Computed values

crystal & symmetry & system & functional & remark & result \\
\hline
cubic La$_2$O$_3$ & - & aluminum-on-lanthanum substitution, at the 24d position, 6 × O at ⟨d⟩ = 2.45 Å & DFT (r2SCAN) & this charge state isn't settled & d$_{min}$(Al–O), q = +3 1.82 Å; Al displacement from the ideal lattice site, charge state +3 0.63 Å \\
β-Si3N4(0001) with 6.0 NH2 and 6.0 NH per nm² & - & band of the Si-C stretch of CH2 bonded to C and Si (2 modes per cell) at the reacting site after the step N-H* + Si(nPr)Cl3 → N-Si(nPr)Cl2* + HCl, 1.5 nm² cell & DFT (PBEsol) & the product may have lower forms & bond length averaged over the stretching bonds 1.860 Å \\
aminated monoclinic HfO2(001), with 3.8 bridging NH2 and 3.8 bridging OH per nm² & - & C atom (in C7H5CoO2; bonded to H, 2 C and Co; one of 5 alike) of reacted CoCp(CO)2 (turned into C7H7CoNO2 (with NH2 from the slab, on Hf)), coverage 0.95 per nm² & HSE06 ΔSCF on r2SCAN+rVV10 geometries & not checked against measurements; the surface is metastable, as it has a lower form; other products may be lower; less sure, as electrons probably drifted into a level that the hole pulls down & core-level C 1s binding-energy shift (relative to C bonded to H, 2 C and Co in gaseous CoCp(CO)2) -1.71 eV \\
wurtzite AlN & P63mc & Ga on Al's site next to a vacancy of Al, charge -2, spin 1/2, about Cs symmetry, nucleus: Al with 4 N at 1.86 to 1.90 Å, 1.86 Å from the atom with the most spin, mean of 2 alike & DD-PBE0 on HSE06 geometries & - & aluminum-27 nuclear quadrupole coupling eQV_zz/h 3.73 MHz; Voronoi atomic spin population ρ 0.001 electrons \\